Mn at the Σ5 (001) twist boundary in face-centred cubic Cu (one impurity atom per 0.64 nm²) was studied in r2SCAN (remark: this method missed its lab check), where its segregation energy at the most stable site, relative to a substitutional site in bulk Cu (negative = favorable segregation) equals -0.24 eV.